Q: What does rMS-RPBEl give for a (110) slab of intermetallic SrTl in Pm3̄m, No. 221 (17.0 Å thin film)?
A: The D(E) averaged from about 0.2 eV below to about 0.2 eV above EF is 0.676 states/eV per atom.

Q: What does DFT-PBEsol give for a (100) slab of intermetallic LaPdCuSn₂ in P4/nmm, No. 129 (6.7 Å thin film)?
A: The D(E) averaged from about 0.2 eV below to about 0.2 eV above EF is 0.803 states/eV per atom.

Task: estimate the DFT (LDA) result for the (100) surface of Ga2AlN2As in Imm2 (6.8 Å film).
Answer: D(E) averaged from about 0.2 eV below to about 0.2 eV above EF 0.084 states/eV per atom

Task: estimate the r2SCAN+D3(BJ)-ATM+SOC result for a (010) slab of Sc₃SiSe₂ in Immm, No. 71 (10.8 Å thin film).
Answer: D(E) averaged from about 0.2 eV below to about 0.2 eV above EF 0.291 states/eV per atom

Task: estimate the DFT (LDA) result for a (110)-cut slab of Fe₂Ge (iron germanide) (thickness ≈ 11 Å, Co substituted for the outermost Fe).
Answer: D(E) averaged from about 0.2 eV below to about 0.2 eV above EF 1.051 states/eV per atom, DOS spin polarization near EF -47.07 % and maximum atom-resolved spin moment 2.176 Bohr magnetons

Q: What does DFT-HSE06 give for a (100) slab of VNbO₄ (vanadium niobium oxide) in Cmm2, No. 35 (9.9 Å thin film)?
A: The D(E) averaged from about 0.2 eV below to about 0.2 eV above EF is 0.125 states/eV per atom, the DOS spin polarization near EF is 40.30 % and the maximum atom-resolved spin moment is 1.668 Bohr magnetons.

Q: What does DFT-r2SCAN give for Sr2AgGa in P4/mmm?
A: The D(E) averaged from about 0.2 eV below to about 0.2 eV above EF is 0.711 states/eV per atom.

Task: estimate the DFT-PBEsol result for a (110) film of Ba2MgAu (about 8 Å thick (on the ordered crystal's own axes)).
Answer: D(E) averaged from about 0.2 eV below to about 0.2 eV above EF 1.113 states/eV per atom

Task: estimate the DFT-HSE06 result for a (111) slab of intermetallic RhIn₂ in Fm3̄m, No. 225 (14.5 Å thin film) (remark: doubtful).
Answer: D(E) averaged from about 0.2 eV below to about 0.2 eV above EF 0.493 states/eV per atom

Q: What does HSE12s give for a (101̄0) slab of Sr₃PtGa₃Ge₂ (strontium platinum gallium germanide) in P6̄2m, No. 189 (18.6 Å thin film)?
A: The D(E) averaged from about 0.2 eV below to about 0.2 eV above EF is 0.421 states/eV per atom.

Q: What does DFT-r2SCAN give for a (100)-cut slab of intermetallic Nb₂Au (thickness ≈ 8 Å, Ta substituted for the outermost Nb)?
A: The D(E) averaged from about 0.2 eV below to about 0.2 eV above EF is 0.712 states/eV per atom.

Task: estimate the DFT-PBEsol result for intermetallic Mn₂Pd₃ in I4/mmm, No. 139 (remark: not the ground state).
Answer: D(E) averaged from about 0.2 eV below to about 0.2 eV above EF 0.507 states/eV per atom, DOS spin polarization near EF -20.94 % and maximum atom-resolved spin moment 3.890 Bohr magnetons
Experiment gives Mn0.80Pd1.20 (alloy, CuAuI type, P4/mmm) an ordered moment of 4.2 μB (for Mn, 298 K, neutron diffraction).

Q: What does DFT (LDA) give for a (101̄0) slab of V₃Mo₃Sb₂ (vanadium molybdenum antimonide) in R32, No. 155 (6.1 Å thin film)?
A: The D(E) averaged from about 0.2 eV below to about 0.2 eV above EF is 0.908 states/eV per atom.

Task: estimate the r2SCAN-L result for intermetallic Ga₂Sn₂Bi in P4/mbm, No. 127.
Answer: D(E) averaged from about 0.2 eV below to about 0.2 eV above EF 0.495 states/eV per atom

Q: What does DFT-r2SCAN give for a (001) slab of intermetallic Ti₂Rh in I4/mmm, No. 139 (4.8 Å thin film)?
A: The D(E) averaged from about 0.2 eV below to about 0.2 eV above EF is 1.512 states/eV per atom.

Q: What does DFT-PBEsol give for a (010) slab of güggenite (Cu₂MgO₃) (4.7 Å thin film)?
A: The D(E) averaged from about 0.2 eV below to about 0.2 eV above EF is 0.971 states/eV per atom.